* CH3F on a clean silicon (100) surface, p(2×2) reconstruction with asymmetric (buckled) dimers, adsorbed without dissociation, 0.85/nm²: r2SCAN+rVV10 E_def(surface) 0.08 eV, adsorbate preparation energy 0.07 eV, adsorbate-surface interaction energy E_int at the adsorbed geometry -0.65 eV, nonlocal correlation contribution to the adsorption energy (dispersion) -0.16 eV, adsorption ΔZPE 0.03 eV, highest adsorbate harmonic frequency 3202 cm-1
* SiH3(NMe2) adsorbed on α-cristobalite SiO2(101) with 4.9 F per nm², adsorbed without dissociation, 0.61/nm²: r2SCAN+rVV10 E_def(surface) 0.01 eV, adsorbate preparation energy 0.02 eV, adsorbate-surface interaction energy E_int at the adsorbed geometry -0.43 eV, nonlocal correlation contribution to the adsorption energy (dispersion) -0.26 eV
* SiMe3Cl adsorbed on hydroxylated monoclinic HfO2(-111), with 2.3 terminal OH and 2.3 bridging OH per nm², adsorbed without dissociation, 0.76/nm²: r2SCAN+rVV10 (remark: at best metastable, as a reacted form is lower in r2SCAN+rVV10) E_def(surface) 0.11 eV, adsorbate preparation energy 0.06 eV, adsorbate-surface interaction energy E_int at the adsorbed geometry -1.02 eV, nonlocal correlation contribution to the adsorption energy (dispersion) -0.41 eV
* adsorbed Br2 on a bare α-Al2O3 (0001) surface, adsorbed without dissociation, 0.73/nm²: r2SCAN+rVV10 E_def(surface) 0.17 eV, adsorbate preparation energy 0.04 eV, adsorbate-surface interaction energy E_int at the adsorbed geometry -0.98 eV, nonlocal correlation contribution to the adsorption energy (dispersion) -0.19 eV, adsorption ΔZPE 0.02 eV, highest adsorbate harmonic frequency 310 cm-1